Simulation summary

TiMo2S6 (space group No. 8), freestanding sheet, 2 layers thick; r2SCAN+rVV10; IP 6.23 eV
Mo5S6Se4 (space group No. 8), freestanding sheet, 1-layer; HISS; IP 6.26 eV
Sr3Al2O6 (space group No. 139), (101) surface, 3.7 Å slab; HSE06; IP 5.81 eV
HfTiS2Se2 (space group C2/m), sheet, 4 layers; r2SCAN; IP 5.80 eV
Cu2FeAlO4 (space group No. 164), (10-10) surface, 7.3 Å slab; r2SCAN; IP 4.87 eV
In4GaAsSb4 (space group I-4m2), (100) surface, 4.5 Å film; BEEF-vdW; IP 4.94 eV
LiGaSi2O6 (space group C2/c), (001) surface, 9.9 Å film; LDA; IP 6.62 eV
Cd2SeTe (space group No. 129), (100) surface, 8.3 Å slab; PBEsol+D3(BJ); IP 4.83 eV
CdZrF6 (space group No. 225), (001) surface, 16.9 Å slab; HSE06; IP 11.32 eV
double perovskite MgLa2PtO6, (010) surface, 8.5 Å slab; PBEsol; IP 5.13 eV
MgZn4O5 (space group Immm), (010) surface, 8.5 Å film; r2SCAN+D3(BJ); IP 5.11 eV
GaAl2N3 (space group I-4m2), (100) surface, 4.7 Å film; TM; IP 5.29 eV
AcGaF6 (space group No. 166), (11-20) surface, 7.1 Å slab; PBEsol; IP 9.16 eV
TaGaOCl4 (space group No. 5), freestanding sheet, 3 layers thick; PBEsol; IP 7.01 eV
BiSeBr (space group No. 156), freestanding sheet, 2 layers thick; TPSS (remark: doubtful); IP 5.91 eV
NaAgF2 (space group No. 12), (100) surface, 8.2 Å slab; LDA; IP 6.19 eV
CdHg4Se2Te3 (space group No. 160), (11-20) surface, 4.5 Å slab; HSE12s; IP 5.74 eV
RbSrSb (space group P4/nmm), (100) surface, 11.2 Å film; TASK; IP 2.74 eV
RbAgS3 (space group No. 15), (001) surface, 7.0 Å slab; LDA; IP 4.35 eV
Ga2BP3 (space group No. 156), (11-20) surface, 5.4 Å slab; r2SCAN+D3(BJ)-ATM; IP 5.35 eV
Tl2HfSe3 (space group No. 11), freestanding sheet, 2 layers thick; optB88-vdW; IP 4.09 eV
SrTcO3 (space group No. 12), (001) surface, 8.2 Å slab; HSE06; IP 3.89 eV
MgCN2, (11-20) surface slab, ≈8 Å thick, Mg → Ba substitution at the outermost Mg sites; EV93; IP 2.25 eV
Cs5CuAs2 (space group No. 166), (10-10) surface, 5.3 Å slab; r2SCAN; IP 1.46 eV
NiGeO3 (space group R-3), (11-20) surface, 7.4 Å film; r2SCAN; IP 6.79 eV
Li2MgTiO4 (space group No. 119), (100) surface, 4.0 Å slab; HSE06; IP 6.74 eV
PtSe2Br2 (space group C2/m), sheet, 1 layer; r2SCAN+rVV10; IP 6.23 eV
Sc2Se3 (space group No. 70), (001) surface, 17.1 Å slab; N12; IP 4.95 eV
GaS2 (space group No. 2), freestanding sheet, 1-layer; HSE06+D3; IP 5.68 eV
BaGaGeH (space group No. 156), (11-20) surface, 10.8 Å slab; MGGAC; IP 3.88 eV
NbTeI3 (space group No. 13), freestanding sheet, 1-layer; r2SCAN+D3(BJ); IP 5.41 eV
ScAgTe2O8 (space group No. 65), (010) surface, 10.7 Å slab; HLE16; IP 8.00 eV